| Crystal | Space group | System | Method | Remark | Result |
|---|---|---|---|---|---|
| Pb2IrLiO6 | R3 | - | MACE-MPA-0 (machine-learned potential) | doubtful: it relaxed to a cell whose proportions differ from the given one's by over 8%; without LO-TO splitting | top zone-centre optical mode 544 cm-1 |
| ZnAuLa2Si2 | P-6m2 | - | vdW-DF-cx | - | calculated VBM–CBM gap 0.0 eV |
| Te2PtS6 | C2/m | - | r²SCAN+rVV10 | - | calculated VBM–CBM gap 0.9 eV |
| SnAl2GaLa2 | P-6m2 | - | LAK | - | calculated VBM–CBM gap 0.0 eV |
| C38H40Cl6N6O2S2 | P-1 | at 2 GPa | r²SCAN+D3(BJ) | doubtful: the cell isn't fully relaxed | lowest ω_opt(Γ) (< 0 if imaginary) 35.34 cm-1 |
| C14H14N4O6 | P-1 | at a pressure of 0.5 GPa | HSE06+D3 | - | calculated lowest direct band-gap energy E_dir 3.606 eV |
| Cd2Zn3STe4 | R3m | - | DFT-LDA | doubtful: the gap is so narrow that the bands may be crossed or inverted | calculated lowest direct band-gap energy E_dir 0.138 eV |
| rhombohedral LAO | - | - | TASK | - | electron band mass 0.79 mₑ |